We ran r2SCAN+rVV10 on a free-standing Hf₀.₅Zr₀.₅O₂ slab (parent phase: polar orthorhombic Pca21, orientation: (001), cation layers: 12) (polar axis c, Hf and Zr in alternate planes, bare, faces named by its polarization as cut) (remark: this method missed its lab check; the film left that phase as it relaxed, and what it became depends on the search) and found that its relaxation of the metal-layer spacing d_1,2 compared with the bulk crystal (first layer on the positive side of the polarization) is 8.0 %, its relaxation of the metal-layer spacing d_2,3 compared with the bulk crystal (first layer on the positive side of the polarization) is 4.6 %, its relaxation of the metal-layer spacing d_3,4 compared with the bulk crystal (first layer on the positive side of the polarization) is 4.4 %, its relaxation of the metal-layer spacing d_4,5 compared with the bulk crystal (first layer on the positive side of the polarization) is 4.8 %, its relaxation of the metal-layer spacing d_5,6 compared with the bulk crystal (first layer on the positive side of the polarization) is 4.0 % and its relaxation of the metal-layer spacing d_6,7 compared with the bulk crystal (first layer on the positive side of the polarization) is 2.7 %. When the reaction [C4H7O2]* + Mo(CO)6 → [C4H7O2]Mo(CO)5* + CO at a full inhibitor layer of butanoic acid (bound by nPrCOOH + OH* → C4H7O2* + H2O; 3.4 per nm²), less one molecule per cell, on amorphous SiO₂ film surface with an areal OH density of 4.1/nm² (1.45 nm² cell, gas at 10 Pa) is calculated with transition-state theory on ωB97M-V//r2SCAN+rVV10 (remark: not checked against measurements; a higher saddle may lie on the way; an unconfirmed saddle; one patch of a glass that a learned potential made; the slab has a lower form; with estimated vibrations), the Arrhenius activation energy for reaction from the adsorbed state (250 °C) is 1.21 eV, the log k (base 10, k in s⁻¹) for the surface reaction from the adsorbed state at 250 °C is 1.4, the base-10 logarithm of the reverse rate coefficient in s⁻¹ at 250 °C is 10.0 and the log10 γ (γ = reaction probability per collision) at 250 °C is -9.1. We ran r²SCAN on an In atom (bonded to 5 O; to 6 O without the defect; 2.20 Å from the defect) at an O vacancy (charge +2; the missing O was bonded to 2 In and 1 Ga; nearest metals In at 2.2 Å, In at 2.2 Å, Ga at 2.3 Å, Ga at 3.5 Å and Ga at 3.5 Å) in amorphous In-Ga oxide (In:Ga = 1:1) (remark: not checked against measurements; a learned potential made the glass; without the cell's charged background, about 0.2 eV higher per unit of positive charge; with the core hole its sign may differ) and found that its ΔEB(In 1s, initial state) with respect to the pristine-film In average is 0.16 eV and its initial-state In 1s core-level binding energy shift relative to the same atom in the defect-free structure is 0.43 eV. We ran ωB97M-V on the gas-phase reaction La(NMe2)3 + H2O → La(NMe2)2(OH) + HNMe2 and found that its modulus of the imaginary harmonic frequency of the transition structure is 284 cm^-1, its TS O-H bond distance (cleaving bond) is 1.080 Å, its TS La-N bond distance (cleaving bond) is 2.452 Å, its r‡(N···H), forming is 1.528 Å and its r‡(La···O), forming is 2.548 Å. We ran r2SCAN+rVV10 on AlCl₃ on Ge(100)-(2×1) with each dimer atom capped by a single Cl (coverage 0.78 per nm², intact) (remark: not checked against measurements; counts from the monomer, though the vapour can be largely dimers) and found that its E_ads (negative for stable adsorption) is -0.83 eV. When In-O scission by HO₂⁻(aq) (no O-O scission in the anion, In₂O₃ modeled as the cluster In(OH)₂(H₂O)-OIn(OH)₂(H₂O)) (3 further explicit waters, etchant at 1 mol/L, a path on which the metal first binds the new group) is calculated with LC-ωPBE-D3(BJ)/SMD//B3LYP-D4 (remark: this method missed its lab check; includes the metal's uptake of water; the metal may hold too few waters; forms with a further bridge, which can be much lower, were left out), the G(reactant complex) − G(separated reactants) at 25 °C is -60.9 kJ mol⁻¹, the G(first intermediate) − G(separated reactants) at 25 °C (intermediate with the bond intact and a new non-water group on the metal) is -55.7 kJ mol⁻¹, the relative Gibbs energy of TS2 (2 H transfers, 25 °C, separated reactants = 0) is -52.5 kJ mol⁻¹, the ΔG(separated reactants → Int2) at 25 °C, with the bond still intact and a new ligand other than water on the metal is -61.0 kJ mol⁻¹, the TS3 free energy vs. free reactants (In-O bond rupture, 25 °C) is -24.1 kJ mol⁻¹ and the G_rel of the product complex (25 °C, reference: infinitely separated reactants) is -35.8 kJ mol⁻¹. When the surface reaction CH₃C(O)CHC(CH₂)O(ads) + O(ads) → CH₂C(O)CHC(CH₂)O(ads) + OH(ads) on Ru(10-11) is calculated with r2SCAN+rVV10//rev-vdW-DF2 (remark: the same calculation in rev-vdW-DF2 missed its lab check), the E_act vs. separately adsorbed reactants is 1.01 eV. When a free-standing HfO₂ slab (parent phase: polar orthorhombic Pca21, orientation: (001), cation layers: 6) (polar axis c, with 3 H2O taken up on each face per 26 Å² cell, faces named by its polarization as cut) is calculated with r2SCAN+rVV10 (remark: not checked against measurements; the film left that phase as it relaxed, and what it became depends on the search), the average metal–oxygen bond distance for O bonded to 4 cations at the negatively poled surface is 2.16 Å, the average net Bader charge of O with 4 cation neighbors at the P− surface is -1.34 e, the mean bond distance to the cation for 1-coordinate OH on the negatively polarised face is 2.04 Å, the mean Bader charge of OH ligands bound to 1 cation on the face at the negative end of the polarization is -0.66 e, the average M–OH distance for OH bridging 2 metal centers on the P− side is 2.10 Å and the mean Bader charge on OH bonded to 2 cations at the negative polar face is -0.67 e.